Simulation summary

PBE0-D3(BJ) on r2SCAN+rVV10 geometries gives the reaction Si-O + HCl → Si-Cl + H-O of one molecule with one Si-O bond in bond-switch-generated a-SiO$_{2}$ of normal density (for one 1.63 Å Si–O bond selected for low product energy, attacked Si coordinated by 4 O, leaving O by 2 Si, Si–O–Si angle 130°) (remark: the glass is a bond-switching model) a calculated supercell bandgap at the Γ point prior to insertion of the molecule of 8.31 eV, a calculated supercell band gap at Γ with the unreacted molecule nearby of 7.75 eV, a calculated zone-center band gap of the transition-state supercell of 7.03 eV and a calculated Γ-point electronic gap of the cell in the reaction's final state of 8.09 eV.
harmonic transition-state theory on rev-vdW-DF2 gives Cl–H bond scission in adsorbed HCl on Rh(211) with a Cl precoverage of 5.6 × 10^14 cm⁻² (A = 1.07 nm²) (remark: this method missed its lab check on clean surfaces' barriers) a log₁₀ of the forward rate constant k$_{f}$ (s⁻¹) at 200 °C of 12.8, a log₁₀ of the forward rate constant k$_{f}$ (s⁻¹) at 300 °C of 12.8, a log₁₀ of the forward rate constant k$_{f}$ (s⁻¹) at 400 °C of 12.8 and a log10(k$_{rev}$/s⁻¹) at 300 °C, per site at unit coverages of 8.2.